At the PET-OMAD-S (machine-learned potential) level, Zr3Ta3Si2Ge in P-62m shows a Voigt–Reuss–Hill shear modulus of 72.21 GPa, a Hill Young's modulus E<sub>H</sub> of 188.0 GPa, an elastic constant C<sub>11</sub> of 266.2 GPa, an elastic constant C<sub>12</sub> of 112.9 GPa, an elastic constant C<sub>13</sub> of 122.7 GPa and an elastic constant C<sub>33</sub> of 189.1 GPa.

According to r²SCAN, SrMg2H6 in P-31m (remark: doubtful) has a harmonic average of the effective mass of holes over crystal directions of 0.957 m₀.

According to GGA-PBEsol, a thin (100)-oriented layer of NiPt<sub>2</sub>Co (about 9 Å thick ({110} on the underlying tetragonal axes)) has a DOS within ~0.2 eV of E<sub>F</sub> of 1.337 states/eV per atom, a spin polarization P close to the Fermi level of -60.78 % and a largest atomic spin magnetic moment of 2.038 Bohr magnetons.

At the r²SCAN level, substitutional lead on the silicon site (site 8 of 10) in SnGeSi<sub>10</sub> in No. 25 (1 in 20) shows a substitution energy of 1.1 eV.

At the r²SCAN level, neutral argon at an interstitial site in Sn<sub>3</sub>AgRh<sub>4</sub>Sr<sub>2</sub> in No. 115 (30-atom cell) shows a DOS within ~0.4 eV of E<sub>F</sub> of 0.453 states/eV per atom.

According to LDA, LaFAt<sub>2</sub> in No. 160 (remark: doubtful) has an effective mass of electrons of 0.51 m₀.

At the HSE level, a neutral rhodium antisite on the aluminum site (site 4 of 4) in Al<sub>7</sub>Ni<sub>5</sub>Rh<sub>2</sub> in No. 10 (28-atom cell) shows a DOS within ~0.4 eV of E<sub>F</sub> of 0.347 states/eV per atom.

According to mBEEF, a thin (100)-oriented layer of Ni<sub>2</sub>MgSi<sub>2</sub> (about 11 Å thick (on the ordered crystal's own axes), with In for the outermost Mg) has a DOS within ~0.2 eV of E<sub>F</sub> of 0.413 states/eV per atom.

According to GGA-PBEsol, a thin (110)-oriented layer of AlCr<sub>4</sub> (about 9 Å thick ({310} on the underlying cubic axes), with Mn for the outermost Cr) (remark: doubtful) has a WF of 4.5 eV.

At the HISS level, the (110) surface of ScTa4Fe5 in P4/mmm (8.6 Å film) shows a DOS within ~0.2 eV of E<sub>F</sub> of 0.376 states/eV per atom, a spin polarization P close to the Fermi level of 27.34 % and a largest atomic spin magnetic moment of 2.573 Bohr magnetons.

At the GGA-PBEsol level, AlFeMn in No. 129 shows a volume per atom of 11 Å³/atom.

According to HSE, Ga<sub>5</sub>PdSc<sub>3</sub> in No. 189 has a DOS within ~0.4 eV of E<sub>F</sub> of 0.211 states/eV per atom, a Voigt–Reuss–Hill shear modulus of 74.34 GPa, a Hill Young's modulus E<sub>H</sub> of 180.4 GPa, an elastic constant C<sub>11</sub> of 192.1 GPa, an elastic constant C<sub>12</sub> of 54.46 GPa and an elastic constant C<sub>13</sub> of 65.61 GPa.

At the GGA-PBEsol level, Pt<sub>3</sub>Ni<sub>3</sub>Co<sub>4</sub> in No. 65 (remark: doubtful: it relaxed to a cell whose proportions differ from the given one's by over 8%) shows a DOS within ~0.4 eV of E<sub>F</sub> of 1.130 states/eV per atom, a spin polarization P close to the Fermi level of -53.71 %, a Voigt–Reuss–Hill shear modulus of 111.0 GPa, a Hill Young's modulus E<sub>H</sub> of 289.1 GPa, a largest atomic spin magnetic moment of 1.802 Bohr magnetons and a ΔH<sub>mix</sub> relative to Co<sub>2</sub>Pt<sub>3</sub> (I4/mmm) and Co<sub>2</sub>Ni<sub>3</sub> (I4/mmm) of -23.35 meV/atom.

At the HSE12 level, Bi substituting for Sn (site 1 of 3) in Ba2MgAg3Sn4 in C222 (1 in 12) shows a DOS within ~0.4 eV of E<sub>F</sub> of 0.341 states/eV per atom.

At the SevenNet-0 (machine-learned potential) level, substitutional carbon on the oxygen site (3-fold site) in BiRh<sub>2</sub>MgO<sub>6</sub> in No. 146 (1 in 24) shows a substitution energy of 4.3 eV.

At the PET-MAD-S 1.6 (machine-learned potential) level, AgTeCl<sub>6</sub> in No. 225 shows a volume per atom of 33 Å³/atom.